trigonal Al1 Br6 Dy1 (space group P312) by r²SCAN+rVV10 -> density 4.50 g/cm³
monoclinic O6 Tb1 V1 Zr1 (space group P2/c) by r2SCAN meta-GGA -> density 6.10 g/cm³, energy above competing phases 36 meV/atom
rhombohedral La3 O4 (space group R-3m) by r2SCAN meta-GGA -> density 6.10 g/cm³, energy above competing phases 36 meV/atom, cohesive energy 6.78 eV/atom, states at Fermi level 0.14 per eV per atom
YMg2O2(PO4) (space group P-1) by r²SCAN+rVV10 -> density 3.98 g/cm³, energy above competing phases 67 meV/atom, cohesive energy 6.02 eV/atom
orthorhombic Bi3 Ni3 Ti2 (space group Fddd) by r²SCAN+rVV10 -> density 9.67 g/cm³, energy above competing phases 83 meV/atom, cohesive energy 4.25 eV/atom, states at Fermi level 0.67 per eV per atom
tetragonal Co3 Nb1 P2 (space group I4/mmm) by r²SCAN+rVV10 -> density 7.71 g/cm³, energy above competing phases 140 meV/atom, cohesive energy 5.37 eV/atom, states at Fermi level 0.50 per eV per atom
cubic AlN (space group F-43m) by r2SCAN meta-GGA -> density 3.26 g/cm³, energy above competing phases 24 meV/atom, cohesive energy 5.80 eV/atom [experiment: AlN (point group 6mm, P63mc): density 3.26 g/cm³; AlN (wurtzite, P63mc): cohesive energy 5.8 eV per atom]
triclinic Sc2 Te5 W1 (space group P1) by r²SCAN+rVV10 -> density 6.63 g/cm³, energy above competing phases 62 meV/atom, cohesive energy 4.55 eV/atom, states at Fermi level 0.23 per eV per atom
tetragonal Cu3 O5 Zn2 (space group P-4m2) by r2SCAN meta-GGA -> density 5.96 g/cm³, cohesive energy 3.96 eV/atom
cubic B5 Ho8 Ir24 (space group Pm-3m) by r2SCAN meta-GGA -> density 17.87 g/cm³, energy above competing phases 15 meV/atom, states at Fermi level 0.40 per eV per atom
monoclinic Bi1 Sb2 Se5 (space group P2/c) by r²SCAN+rVV10 -> density 6.30 g/cm³, energy above competing phases 28 meV/atom, cohesive energy 3.00 eV/atom, states at Fermi level 0.02 per eV per atom
monoclinic In2 Ni2 O5 (space group C2/c) by r²SCAN+U -> density 6.82 g/cm³, energy above competing phases 114 meV/atom
tetragonal Al2 Mg1 Se4 (space group I-4) by r²SCAN+rVV10 -> density 3.72 g/cm³, energy above competing phases -20 meV/atom, cohesive energy 4.03 eV/atom
monoclinic La2 O4 Sn1 (space group P21/c) by r²SCAN+rVV10 -> density 6.04 g/cm³, energy above competing phases 123 meV/atom, cohesive energy 6.34 eV/atom
orthorhombic Al1 N1 O4 (space group Pbca) by r²SCAN+rVV10 -> density 2.57 g/cm³, energy above competing phases -1 meV/atom, cohesive energy 4.85 eV/atom
rhombohedral Ag3 Sc1 Te5 Zr1 (space group R3m) by r²SCAN+rVV10 -> density 6.82 g/cm³, energy above competing phases 77 meV/atom, cohesive energy 3.86 eV/atom, states at Fermi level 0.28 per eV per atom
Cd3OsO6 (space group Ia-3) by r2SCAN meta-GGA -> density 7.81 g/cm³, cohesive energy 4.00 eV/atom, states at Fermi level 0.242 per eV per atom
tetragonal Al1 Bi2 In1 (space group I-42d) by r²SCAN+rVV10 -> density 6.70 g/cm³, energy above competing phases 13 meV/atom, cohesive energy 2.88 eV/atom, states at Fermi level 0.00 per eV per atom
SrMo2O4 (space group P21/m) by r2SCAN meta-GGA -> density 6.29 g/cm³, energy above competing phases 59 meV/atom, cohesive energy 5.80 eV/atom
MnSe2 (space group Pnnm) by r²SCAN+rVV10 -> density 5.37 g/cm³, energy above competing phases 80 meV/atom, cohesive energy 3.55 eV/atom
orthorhombic Fe2 Ga1 Ge1 Mn4 (space group Amm2) by r2SCAN meta-GGA -> density 7.57 g/cm³, energy above competing phases 45 meV/atom, cohesive energy 3.73 eV/atom, states at Fermi level 0.63 per eV per atom
hexagonal Co4 Dy1 Mn1 (space group P63mc) by r2SCAN meta-GGA -> density 9.04 g/cm³, energy above competing phases 6 meV/atom, states at Fermi level 0.69 per eV per atom
trigonal Ge3 Nb4 (space group P-31m) by r2SCAN meta-GGA -> density 8.41 g/cm³, energy above competing phases 26 meV/atom, cohesive energy 5.83 eV/atom, states at Fermi level 0.37 per eV per atom
orthorhombic O5 Sn3 V1 (space group Pmmn) by r²SCAN+U+rVV10 -> density 6.08 g/cm³, energy above competing phases 62 meV/atom
Fe11Ni9Si12 (space group Amm2) by DFT (PBEsol) -> density 7.01 g/cm³, energy above competing phases 94 meV/atom, states at Fermi level 0.59 per eV per atom
monoclinic O28 Ta5 Y11 (space group C2/m) by r2SCAN meta-GGA -> density 6.81 g/cm³, energy above competing phases 28 meV/atom, cohesive energy 7.37 eV/atom
Li4Mn4CN2S (space group P4/mmm) by r2SCAN meta-GGA -> density 3.86 g/cm³, cohesive energy 3.86 eV/atom
ScSiTe3 (space group R-3) by r2SCAN meta-GGA -> density 4.72 g/cm³, energy above competing phases -30 meV/atom, cohesive energy 3.92 eV/atom
monoclinic F8 Fe2 Ni1 (space group C2) by r²SCAN+U -> density 3.52 g/cm³, energy above competing phases 47 meV/atom
orthorhombic Mo1 O1 S3 Sr2 (space group Immm) by r2SCAN meta-GGA -> density 4.36 g/cm³, energy above competing phases 144 meV/atom, cohesive energy 4.94 eV/atom, states at Fermi level 0.09 per eV per atom
tetragonal Br1 F4 K3 Se1 Zr1 (space group I4mm) by SCAN -> density 3.02 g/cm³
orthorhombic Cu6 O13 Rb7 (space group Cmcm) by r²SCAN+U -> density 3.79 g/cm³, energy above competing phases 62 meV/atom